DFT results

compound & space group & case & expt. & functional & remark & result \\
\hline
VSiC2 & P3m1 & B substituting for Si (site 2 of 2), 1 in 8 & - & r2SCAN+SOC & doubtful: the average over energy may be far from the value at the Fermi level itself, and can even change the other way & density of states within about 0.4 eV of the Fermi energy 0.358 states/eV per atom \\
In2SeS & - & Sb substituting for Se in a sheet, 11.1% Sb & - & DFT-PBEsol & - & separation of the outermost nuclei along the surface normal 5.767 Å; average nearest-neighbor distance at the 3-coordinate dopant site 2.830 Å; relative variation of the area per atom -0.244 % \\
Ge$_5$SiN$_8$ & R-3m, No. 166 & neutral V$_{\mathrm{Ge}}$ (6-fold site), calculated in a cell of 28 atoms & - & DFT-PBEsol & doubtful: the moment doesn't fit the electron count, so bands are partly filled on this k-mesh & net μ$_{spin}$ per cell 0.972 Bohr magnetons; largest local magnetic moment (spin contribution) 0.066 Bohr magnetons \\
AlTaO4 & I41md & - & AlTaO4 (alumotantite, Pbcn): density 7.47 g/cm³ & DFT-PBE & - & lattice parameter a 6.536 Å; unit-cell edge length c 5.961 Å; calculated density 7.092 g/cm^3; average nearest-neighbour interatomic distance 1.921 Å; closest atom–atom distance 1.905 Å \\